According to LDA, 2D In2Se3 (monolayer, structure type α-In2Se3) (under -1% biaxial strain, relaxed from a polar initial structure, fourfold-coordinated metal at the bottom and sixfold-coordinated metal on top) (remark: not checked against measurements; another form is lower than the polar one) has a lattice parameter of 3.944 Å, a thickness t between the top and bottom planes of atoms of 6.75 Å, a height of the middle anion above the metals' mean of 0.419 Å, a vertical electric polarisation P_2D (upwards taken as positive) of -11.27 pC/m, an electrostatic potential difference (top vacuum minus bottom vacuum) of -1.273 V and a mean in-plane 2D stress (positive if tensile) of -1.05 N/m.

At the transition-state theory on rev-vdW-DF2//r2SCAN+rVV10 level, the reaction O-H* + Mo(NtBu)2(NMe2)2 → O-Mo(NtBu)2(NMe2)* + HNMe2 (Mo(NtBu)2(NMe2)2 = bis(tert-butylimido)bis(dimethylamido)molybdenum) at a full inhibitor layer of aniline (bound by aniline + OH* → C6H6N* + H2O; 4.5 per nm²), less one molecule per cell, on amorphous Al2O3 film surface with an areal OH density of 7.2/nm² (1.11 nm² periodic slab, gas held at 10 Pa) (remark: not checked against measurements; crowded by its periodic images; from a constrained structure, not a true saddle; one patch of a glass that a learned potential made; the final products' energy is unknown; the slab has a lower form; with estimated vibrations) shows a base-10 logarithm of the per-site net rate in s⁻¹ at 150 °C, assuming no competing reactions of -72.3, a base-10 logarithm of the per-site net rate in s⁻¹ at 250 °C, assuming no competing reactions of -59.6 and a base-10 logarithm of the per-site net rate in s⁻¹ at 350 °C, assuming no competing reactions of -50.9.

According to r²SCAN, H interstitial in amorphous Ga-Zn-O (Ga:Zn = 2:1) (charge state q = -1, hydroxyl with r(O–Zn) = 1.95, 2.04, 2.08 Å and r(H···O) = 1.71 Å to the next O) (remark: a learned potential made the glass; this method's wavenumbers just missed their lab check) has an O-H stretching frequency in the harmonic approximation of 3140 cm⁻¹, a bond length d(O-H) of 0.995 Å and a net Bader charge of H of 0.63 e.

According to HSE06 on r2SCAN+rVV10 geometries, wz-GaN:Zn,Hf with 25% Zn and 25% Hf as percentages of all cation sites (zero stress, one Ga24Zn12Hf12N48 SQS supercell, best unconstrained minimum-energy path found for switching 48 f.u.) has a calculated bandgap energy (at the transition state) of 2.38 eV.

At the r2SCAN-D4//ωB97X-D3(BJ) level, the Ge(NCO)3⁻ + NCO channel of dissociative attachment to Ge(NCO)4 in the gas phase (remark: not checked against measurements) shows a thermochemical onset at 0 K of 0.08 eV.

According to r2SCAN+rVV10, the reaction GaI* + F* + HI(g) → GaI2* + HF(g) at a top Ga atom (originally bonded to 3 F and 2 O) on surface-fluorinated β-Ga2O3(010), 11.6 F nm⁻² (1.37 nm² surface cell) (remark: not checked against measurements; a state may be metastable; the surface is metastable, as it has a lower form) has a reaction energy of ligand uptake of 0.45 eV.

According to HSE, L21 ScPd2Ga (DFT-r2SCAN optimised crystal structure) (remark: the lattice has imaginary phonons at 295 K in one or more functionals) has a specific Sharvin conductance, (001) plane of 0.731 ×10¹⁵ S/m², a specific Sharvin conductance, (110) plane of 0.799 ×10¹⁵ S/m² and a specific Sharvin conductance, (111) plane of 0.851 ×10¹⁵ S/m².

According to optB88-vdW//rev-vdW-DF2, the reaction MoHOCl3* → MoOCl3* + H* on Mo(110) (remark: this method puts whole depositions too far uphill) has a reaction energy for separately adsorbed reactants and products of -0.56 eV.

According to HSE, orthorhombic ScCd7 [Cmcm] (relaxed using the r2SCAN functional, a the shortest axis and b the longest) has a Fermi velocity averaged over the Fermi surface of 7.61 ×10⁵ m/s.

At the r2SCAN ΔSCF on r2SCAN+rVV10 geometries level, a surface Al atom (bonded to 4 N; 2.7 Å below the surface's top heavy atom; one of 6 alike) of NH2/H-terminated AlN(10-10) (one NH2 on each top-layer Al, one H on each top-layer N) (remark: its lab check passed, but had no case like this; its calibration, in a metal, may not carry over) shows an Al 2p3/2 binding energy (referenced to the vacuum level, calibrated to one measured line) of 77.59 eV.

According to r²SCAN, a Ga atom (bonded to 4 O; 2.60 Å from the defect) at an O vacancy holding one H (charge +1; as H on metal; the missing O was bonded to 1 In, 1 Ga and 1 Zn; nearest metals Zn at 1.9 Å, Ga at 2.0 Å, In at 2.2 Å, Ga at 2.6 Å and Ga at 2.9 Å) in am-InGaZnO4 (remark: not checked against measurements; a learned potential made the glass; without the cell's charged background, about 0.2 eV higher per unit of positive charge; with the core hole its sign may differ) has a ΔE_B(Ga 1s, initial state) with respect to the pristine-film Ga average of -0.18 eV and a Ga 1s BE shift (initial state only, same atom, defective minus pristine) of -0.13 eV.

According to scalar-relativistic r2SCAN, the In–Sb pair (neutral atoms, isolated) (lowest-energy state found, with respect to the isolated atoms) (remark: not checked against measurements) has an interaction energy at a separation of 1.4 Å of 48.62 eV, an interaction energy at a separation of 1.5 Å of 31.66 eV, an interaction energy at a separation of 1.6 Å of 20.54 eV, an interaction energy at a separation of 1.8 Å of 8.207 eV, an interaction energy at a separation of 2 Å of 2.676 eV and an interaction energy at a separation of 2.2 Å of 0.171 eV.

According to harmonic transition-state theory on RPBE//rev-vdW-DF2, F–H bond scission in HF* to give F* and H* on Al-terminated γ-TiAl(110) has a log10(k_1/s⁻¹), forward step, T = 200 °C of 9.0, a log10(k_1/s⁻¹), forward step, T = 300 °C of 9.4, a log10(k_1/s⁻¹), forward step, T = 400 °C of 9.7, a log10 of the backward rate constant in site⁻¹ s⁻¹ at 300 °C and unit coverages of -1.8 and a log10 of the reaction probability per gas-surface collision at 300 °C of -3.1.

At the r²SCAN level, an O atom (bonded to 1 In, 1 Ga and 2 Zn at 1.84 to 2.31 Å) in In-Ga-Zn oxide (amorphous, 4:1:1 metal atomic ratio) (pristine structure from quench run 1) (remark: such values missed their lab check; a learned potential made the glass) shows a ¹⁷O quadrupole coupling C_Q (eQV_zz/h) of 3.65 MHz and an EFG asymmetry parameter η of 0.58.

According to PBEsol ΔSCF on r2SCAN+rVV10 geometries, an O atom (bonded to H and C, and to Ir of the surface; donating an H bond to O) of intact adsorbed acetylacetone (enol) on Ir(111) slab with a p(2×2) array of O adatoms in threefold fcc positions (¼ monolayer) (coverage = 0.98/nm2) (remark: not checked against measurements; a bond of the surface opens) has a core-level O 1s binding-energy shift (relative to O bonded to H and C in gaseous Hacac, after adding the adsorbate-free surface's work function) of -1.38 eV.

At the PBE0-D3(BJ)/SMD//B3LYP-D4 level, the splitting of the silicon model compound Si(OH)3-SiH3 at the Si-Si bond by the NH2O⁻ anion in water (explicit solvation by 3 further H2O, 1 mol dm⁻³ etchant, by an associative mechanism) (remark: this method missed its lab check; the change with temperature is unreliable; B3LYP-D4 and ωB97M-V disagree, so the saddle may be misplaced) shows a log10 of the per-bond transition state theory rate in s⁻¹ at 80 °C in 1 M etchant of 4.9.